Simulation summary

TaW3SSe7 (space group Cm), neutral W vacancy (next to 2 S and 4 Se), 24-atom cell | rVV10 (remark: doubtful: the average over energy may be far from the value at the Fermi level itself, and can even change the other way) | DOS within ~0.4 eV of EF 0.482 states/eV per atom
Au₃InSn₃ (space group R3̄, No. 148) | HSE | DOS within ~0.4 eV of EF 0.365 states/eV per atom